Calculated properties

Formula; System; Method; Remark; gas permeation barrier, taken as the maximum insertion energy along the easiest path through the glass with respect to the free gas [eV]; Activation energy for diffusion, from the most stable site to the top of the easiest path through the glass [eV]
H-free amorphous silicon oxycarbide with 9 at.% C (Si42C10O64 model); one N2 molecule, at one cell's bottleneck, in a ring of 10 Si, 1 C and 9 O atoms, centred 2.35 Å from the nearest atom of the undisturbed glass, closest contact N to O 2.56 Å; r2SCAN on r2SCAN+rVV10 geometries; "not checked against measurements; the glass is a bond-switching model; for the intact gas, which may also react with the glass"; 0.86; 0.95
SiO2 (amorphous, Si:OH = 6:1, model formula Si36O75H6); one Ar atom, at one cell's bottleneck, in a ring of 10 Si and 10 O atoms, centred 0.64 Å from the nearest atom of the undisturbed glass, closest contact Ar to H 2.32 Å; PBE0-D3(BJ) on r2SCAN+rVV10 geometries; "not checked against measurements; the glass is a bond-switching model"; 1.94; 2.17